According to the study of a defect (r2SCAN, against HSE06's band edges), Te in an interstitial position in bixbyite indium(III) oxide (Ia3̄, #206) has a defect formation energy at mid-gap under the most favorable growth conditions of 2.82 eV and a formation energy of the interstitial with the Fermi level at midgap, referenced to the pure element of 2.82 eV.

According to the study of a defect (r2SCAN, against HSE06's band edges, with one trapped carrier's self-interaction removed), interstitial Be in AgTaP2O6(P2O7) (P212121) has a defect formation energy at mid-gap under the most favorable growth conditions of 1.86 eV and a formation energy of the interstitial with the Fermi level at midgap, referenced to the pure element of -2.81 eV.